Calculated properties

H_i defect in amorphous In-Ga-Sn oxide, cation ratio In:Ga:Sn = 1:1:1, charge +1, hydroxyl O bonded to Sn at 2.16 Å and In at 2.28 and 2.50 Å, next O at 1.46 Å from H / DFT-r2SCAN (remark: a learned potential made the glass; this method's wavenumbers just missed their lab check) / harmonic O-H stretching frequency: 2331 cm^-1 / O–H bond length: 1.040 Å / net charge on H by Bader partitioning: 0.64 e
TiO2 in the rutile structure with Sr on 1 of the Ti sites and 1 O site left vacant in 12 formula units, most stable configuration found, cell and ions fully relaxed, P1 symmetry, ideal rutile axes (a ≤ b) / DFT (LDA) (remark: the same calculation in r2SCAN+rVV10 missed its lab check; the rutile cell is probably only metastable; the rutile cell is partly reconstructed; the rutile cell can't hold a distortion that may lower it; the cell is polar, so this may be a frozen ferroelectric's response; undoped rutile TiO2 comes out much too soft) / frequency of the soft mode polarized along a: 82 cm^-1 / polar soft-mode frequency ω_SM along b: 82 cm^-1 / ω_soft (E ∥ c): 82 cm^-1 / fraction of the a-axis ionic permittivity due to the soft mode: 0.14 / soft-mode fraction of the ionic dielectric constant along b: 0.16 / fractional soft-mode contribution to ε_ion along c: 0.10
clean, distorted cubic TaN(100) surface, C atom (bonded to 2 F and C, and to Ta of the surface; C-F 1.38 to 1.42 Å, C-C 1.53 Å, C-surface Ta 2.27 Å) of intact adsorbed hexafluorobutadiene, adsorbed at an areal density of 0.65/nm² / r2SCAN ΔSCF on r2SCAN+rVV10 geometries (remark: not checked against measurements; the thin slab distorts; the surface is metastable, as it has a lower form; the slab is probably too thin, so it may be 0.4 eV off; at best metastable, as a reacted form is lower) / C 1s CLS (reference: C bonded to 2 F and C in C4F6 gas, adsorbate-free surface WF added): -4.57 eV / C 1s core-level shift in the initial-state approximation (referenced to C bonded to 2 F and C in gas-phase C4F6, with the pre-adsorption work function added): -2.18 eV / final-state term of the C 1s CLS (ref. C bound to 2 F and C in C4F6 gas, adsorbate-free surface WF added): -2.39 eV
Al7BN8 [Cm, #8], Ru_{Al}, at the 4b lattice site of an ordered alloy, with 4 nitrogen neighbours averaging 1.90 Å from the site, grown to favour this defect most, with ruthenium at a chemical potential of 0 eV and aluminum at -2.23 eV, taking the pure elements as zero / r2SCAN with HSE06 band edges (remark: the host itself is unstable; the chemical potentials are unsure; not checked against measurements) / charge-state +2 formation energy (E_F at the VB maximum): -0.15 eV / charge-state +1 formation energy (E_F at the VB maximum): 1.40 eV / charge-state 0 formation energy (E_F at the VB maximum): 3.90 eV / charge-state -1 formation energy (E_F at the VB maximum): 7.17 eV / charge-state -2 formation energy (E_F at the VB maximum): 11.28 eV / formation energy (E_F = E_g/2): 3.90 eV
C [Fd-3m], In on C's site, charge 0, spin 1/2, about C3v symmetry, nucleus: C with 4 C at 1.52 to 1.54 Å, 3.66 Å from the atom with the most spin, mean of 3 alike / r2SCAN on HSE06 geometries / integrated spin magnetization in the atom's Voronoi volume: 0.011 electrons
CH3C(CH2)NH2 adsorbed on Al/Cu-terminated θ-CuAl2(101) / rev-vdW-DF2 / nearest surface Al distance from adsorbate C: 2.19 Å / max. C-C bond length (adsorbate): 1.49 Å / C–N bond distance in the adsorbate: 1.34 Å
a-GaZnO (Ga:Zn = 2:1), O atom (bonded to 2 Ga and 2 Zn; 3.77 Å from the defect) at an O vacancy (charge +2; the missing O was bonded to 2 Ga and 1 Zn; nearest metals Zn at 1.9 Å, Ga at 1.9 Å, Ga at 3.0 Å, Zn at 3.3 Å and Ga at 3.5 Å) / DFT-r2SCAN (remark: not checked against measurements; a learned potential made the glass; without the cell's charged background, about 0.2 eV higher per unit of positive charge; with the core hole its sign may differ) / O 1s BE shift (initial state only) vs. mean O BE of the defect-free film: -0.12 eV / initial-state contribution to the O 1s binding energy shift, referenced to the same atom with no defect present: 0.06 eV
zinc diffusion in bulk face-centered cubic iridium / DFT-PBEsol (remark: the same calculation in r2SCAN missed its lab check) / activation enthalpy of diffusion, including any defect formation enthalpy: 4.43 eV
amorphous InGaZnO4 with a low mass density of 4.75 g cm⁻³, Ga atom (bonded to 4 O; 3.42 Å from the defect) at an O vacancy (charge +2; the missing O was bonded to 1 In and 3 Zn; nearest metals Zn at 2.0 Å, Zn at 2.5 Å, In at 2.5 Å, Zn at 2.9 Å and Zn at 3.2 Å) / DFT-r2SCAN (remark: not checked against measurements; a learned potential made the glass; without the cell's charged background, about 0.2 eV higher per unit of positive charge; with the core hole its sign may differ) / Ga 1s BE shift (initial state only) vs. mean Ga BE of the defect-free film: 0.31 eV / initial-state contribution to the Ga 1s binding energy shift, referenced to the same atom with no defect present: 0.05 eV
the reaction 5 TiCpCl3(g) + 23 SiH4(g) → Ti5Si3(s) + 5 cyclo[CH(SiH3)CHCHCHCH](g) + 15 SiH3Cl(g) + 16 H2(g) / r2SCAN+rVV10//rev-vdW-DF2 (remark: this method missed its lab check, putting depositions too far uphill) / reaction energy without zero-point or thermal corrections: 6.94 eV / Δ_rG at 200 °C, p_i = 1 bar for every gas: 1.73 eV / Δ_rG at 300 °C, p_i = 1 bar for every gas: 0.75 eV / Δ_rG at 400 °C, p_i = 1 bar for every gas: -0.30 eV
surface reaction CH2CHCHO* + O* ⟶ CH2CHCO* + OH* on the Ni(111) slab / r2SCAN+rVV10//rev-vdW-DF2 (remark: the same calculation in rev-vdW-DF2 missed its lab check) / ΔE‡ from the separately adsorbed reactants: 1.42 eV
pseudomorphic Si0.5Ge0.5 on Si(001), Si atom (bonded to 3 Si at 2.34 to 2.48 Å; 2.0 Å from the defect's centre; 7.7 Å into the Si0.5Ge0.5 from the other interface) at a Ge vacancy (charge 0; 7.8 Å into the Si0.5Ge0.5 from the interface) in a stack / PBEsol ΔSCF on HSE06 geometries (remark: atoms' shifts narrowly missed their lab check; one small model of the interface; the frozen core made Si's shifts 12% too large in test molecules) / Si 2p binding energy shift with respect to the same atom without the defect: -0.07 eV / initial-state contribution to the Si 2p core-level shift relative to the same atom without the defect: 0.32 eV / final-state contribution to the Si 2p core-level shift relative to the same atom without the defect: -0.39 eV
MoP [P-6m2, #187], In_{Mo} / optB86b-vdW on r2SCAN geometries (remark: not checked against measurements) / dissolution energy of In with elemental bulk In and Mo as reference states: 4.17 eV
the gas-phase protolysis Si(CH3)(N(CH3)2)(OCH3)2 + CH3OH → Si(N(CH3)2)(OCH3)3 + CH4 / transition-state theory with Eckart tunneling on PBE0-D3(BJ)//ωB97X-D3(BJ) (remark: the same calculation in ωB97M-V missed its lab check on rates) / log10 k at 100 °C (high-pressure limit, k in cm³ molecule⁻¹ s⁻¹): -38.2 / log10 k at 200 °C (high-pressure limit, k in cm³ molecule⁻¹ s⁻¹): -33.6 / log10 k at 300 °C (high-pressure limit, k in cm³ molecule⁻¹ s⁻¹): -30.5 / log10 k at 400 °C (high-pressure limit, k in cm³ molecule⁻¹ s⁻¹): -28.3
Cl at the Cu(111)/α-Al2O3(0001) coincidence interface with O-terminated α-Al2O3, 1 solute per 0.72 nm², 13:4 surface unit cell match, twist angle 13.9°, Al2O3 strain -4.2% and -4.2% / DFT-r2SCAN (remark: not checked against measurements; an idealized interface, with no sites tried inside the Al2O3; the host has moments that may be an artifact; the conductor would break within itself first; the fracture surfaces are metastable; the bare oxygen-rich face may have a lower form) / surface segregation energy, substitutional solute in bulk Cu to the Cu fracture surface, negative if bound: -4.12 eV
A-La2O3, Al_{La}-v_{O}, charge +1, spin 1/2, on the O site with 6 La at a mean 2.73 Å, about Cs symmetry, nucleus: Al with 4 O at 1.80 to 1.81 Å, part of the defect, 6.01 Å from the atom with the most spin / DD-PBE0 on HSE06 geometries (remark: the isotropic part lacks core polarization) / isotropic ²⁷Al HFCC: -2.30 MHz / ²⁷Al dipolar hyperfine coupling b (A_∥ = a_iso + 2b): 0.29 MHz
a-InZnO (In:Zn = 5:1), O atom (bonded to 3 In and 1 Zn; 3.22 Å from the defect) at an O vacancy holding one H (charge -1; as H on metal; the missing O was bonded to 4 In; nearest metals In at 2.0 Å, In at 2.2 Å, In at 2.3 Å, In at 2.4 Å and Zn at 3.3 Å) / HSE06 on r2SCAN geometries (remark: such values missed their lab check; a learned potential made the glass; it may ionize in a larger cell; metals trap two of the electrons, and in HSE06 such forms are almost never as stable as charge +1) / ¹⁷O quadrupole coupling C_Q (eQV_zz/h): 3.23 MHz
ZrN [Fm-3m, #225], tensile loading in the [111] direction, uniaxial stress state / DFT-r2SCAN (remark: past the first instability in r2SCAN) / bond distance r_Zr–N (bond with the largest elongation, ε_tensile = 20%): 2.403 Å / bond distance r_Zr–N (bond with the largest elongation, ε_tensile = 22.5%): 2.423 Å / bond distance r_Zr–N (bond with the largest elongation, ε_tensile = 25%): 2.443 Å / bond distance r_Zr–N (bond with the largest elongation, ε_tensile = 27.5%): 2.465 Å / bond distance r_Zr–N (bond with the largest elongation, ε_tensile = 30%): 2.487 Å / bond distance r_Zr–N (bond with the largest elongation, ε_tensile = 32.5%): 2.509 Å
(110) surface of tungsten, initially bare, with 4.7 fluorine atoms added per square nanometer, recoil ejection of F from the surface, one trajectory with 5.452 eV imparted along the outward normal to F lying 0.12 Å below the uppermost atom and held to the surface by 3 F-W bonds, 0.85 nm² surface cell at 0 K / r2SCAN molecular dynamics / outward z-displacement of F at time 7.45 fs: 0.54 Å / outward z-displacement of F at time 16 fs: 1.07 Å / outward z-displacement of F at time 24.5 fs: 1.51 Å / outward z-displacement of F at time 36.88 fs: 2.04 Å / outward z-displacement of F at time 51.63 fs: 2.56 Å / outward z-displacement of F at time 64.92 fs: 3.01 Å
the transition state for diffusion of O into the Si/Ti-terminated C54-TiSi2(131) surface, axes a < b < c, the most weakly bound atom of an adsorbed layer of 5.4 O atoms/nm² (4 per cell), with the others left on the surface, between its most stable site up to 2.15 Å deep and that 2.15 to 4.3 Å deep / rev-vdW-DF2 / height of the oxygen atom over the uppermost atoms of the pristine surface: -2.44 Å / minimum O–Si interatomic distance: 1.75 Å / minimum O–Ti interatomic distance: 2.00 Å / minimum separation between this O and the remaining O adatoms: 3.69 Å / atoms-in-molecules (AIM) charge of oxygen: -1.65 e
β-Si3N4(0001) with 6.0 NH2 and 6.0 NH per nm², etch step (*N)2(*NH)Ge(NH2) + HCl(g) → (*N)2(*NH)GeCl + NH3(g) (HCl replacing NH2; Ge in place of the reacting Si atom), 1.50 nm² cell / HSE06-D3(BJ)//r2SCAN+rVV10 with a CCSD(T) cluster correction (remark: r2SCAN+rVV10 missed its lab check on barriers; a higher saddle may lie on the way; the saddle covers only a later part of the step) / relative TS energy (separated reactants = 0): 0.52 eV
corundum (Al2O3), Pt_{Al}, charge -1, spin 1, about C3 symmetry, nucleus: O with 4 Al at 1.85 to 1.99 Å, 4.8 Å from the atom with the most spin, mean of 3 alike / r2SCAN on HSE06 geometries (remark: in a test radical the isotropic part was over 25% off the all-electron value) / isotropic hyperfine interaction with the oxygen-17 nucleus: -1.95 MHz / anisotropic part b of the ¹⁷O hyperfine interaction (A∥ = a_iso + 2b): -0.52 MHz
Hf(NH2)2Cl2 + NH3 → Hf(NH2)3Cl + HCl (gas-phase protonolysis) / ωB97X-D3(BJ) / new Hf–N bond length in the first product: 2.03 Å / Mayer bond order (MBO) of the newly formed Hf–N bond in the first product: 1.14 / q_Hirshfeld(Hf) in product 1: 0.75 e / newly formed H–Cl bond distance in product 2: 1.28 Å / Mayer bond order (MBO) of the newly formed H–Cl bond in the second product: 0.99
a-InGaO (In:Ga = 1:1), In atom (with a share of the trapped electrons; neighbours O at 2.07, 2.09, 2.18 and 2.40 Å; nearest metal In at 2.66 Å; 2.68 Å from the defect) at interstitial H (charge -1; as a hydroxyl; nearest metals Ga at 2.3 Å, Ga at 2.6 Å, In at 2.6 Å, Ga at 2.6 Å and In at 2.7 Å) / DFT-r2SCAN (remark: a learned potential made the glass; metals trap two of the electrons, and in HSE06 such forms are almost never as stable as charge +1; includes a lasting rearrangement of the glass) / Δn_s in the atomic sphere relative to the same atom without the defect: 0.14
α-cristobalite SiO2(101) with 4.9 single silanols per nm², band of the bend of OH bonded to Si and Ta (mixed with the Si-O stretch of OH bonded to Si and Ta; motion of the slab's own bonds; one mode per cell) at the reacting site before the step Ta-O-H* + HfCl4 → Ta-O-HfCl3* + HCl (earlier: TaCl5 binds at O-H and loses Cl as HCl, then H2O replaces the grafted group's Cl with OH, releasing HCl (four times)), 1.6 nm² cell / r2SCAN+rVV10 (remark: not checked against measurements) / absolute IR intensity A per cell (E-field perpendicular to the surface): 0.0 km/mol
an adatom of In on free-standing monolayer GaSe / DFT-HSE06 (remark: not checked against measurements) / binding energy of the free neutral atom to the sheet (positive if bound): 0.56 eV
amorphous silicon oxycarbide with 9% C and no H (modelled as Si42C10O64), reaction Si-C + HCl → Si-Cl + H-C of one molecule with one Si-C bond, at one 1.89 Å bond picked as typical, with the attacked Si bonded to 3 O and 1 C, and the leaving C to 4 Si at angles of 107°, 114° and 117° to the bond / r2SCAN on r2SCAN+rVV10 geometries (remark: the same calculation in r2SCAN+rVV10 missed its lab check on reaction energies; the glass is a bond-switching model) / energy of the product minus that of the free molecule plus the empty glass: 2.12 eV
bare β-Ga2O3 (010) surface, Ta atom (in Cl4Ta; bonded to 4 Cl, and to 2 O of the surface) of reacted TaCl5 (split into Cl4Ta (on Ga and O) and Cl (on Ga)), adsorbed at an areal density of 0.73/nm² / HSE06 ΔSCF on r2SCAN+rVV10 geometries (remark: not checked against measurements; the surface is metastable, as it has a lower form; other products may be lower; less sure, as electrons probably drifted into a level that the hole pulls down; less sure for a transition metal in a compound) / Ta 4f7/2 BE shift from Ta with 5 bonded Cl neighbors in TaCl5 vapor: -1.31 eV
Co(CO)3(NO) adsorbed on the N(CH3)2-precovered (2.6 nm⁻²), Co/Si-terminated CoSi(100) surface, supercell area of 1.17 nm² / rev-vdW-DF2 (remark: a pose with a barely broken bond is lower; an adsorbed state may be short-lived; it may split as it lands) / adsorbate net charge from Bader charge analysis: -1.56 e / ΔΦ_ads: 0.62 eV / highest harmonic vibrational frequency of the adsorbate: 2016 cm^-1
zinc-blende InP [F-43m, #216], Pd_{In}, total magnetization (μB): 2 for q = -1, 1 for q = -2 / DFT-HSE06 (remark: the spin is unsure; such values missed their lab check) / FWHM at 0 K of the luminescence from hole capture by a centre of charge -2: 0.13 eV
polar Pca2_1 Hf0.5Zr0.5O2(001) slab between the O faces of two RuO2(100) electrodes shorted together, 8 cation planes thick, ordered alloy, rutile RuO2 strained to fit the film, abrupt single-domain model, polarization counted from cubic fluorite, with 1/2 O added and 1/2 H added for each outermost cation at its top interface, polarized toward the top interface / LDA on r2SCAN+rVV10 geometries (remark: not checked against measurements; sensitive to spin; sensitive to spin in the reference capacitor; the reference film became distorted at an interface) / change in electron barrier height at the top interface relative to the stoichiometric interface: 1.57 eV
rock-salt CaO with 8 Zn for Ca in 16 formula units, one quasi-random cell, stress-free, space group P1, pseudocubic axes a ≤ b ≤ c, single domain at 0 K and fixed strain / DFT-PBEsol (remark: the same calculation in r2SCAN+rVV10 missed its lab check) / minimum eigenvalue of the total (electronic + ionic) dielectric tensor: 17.5 / intermediate principal static dielectric constant: 19.9 / largest eigenvalue of the static dielectric tensor: 22.3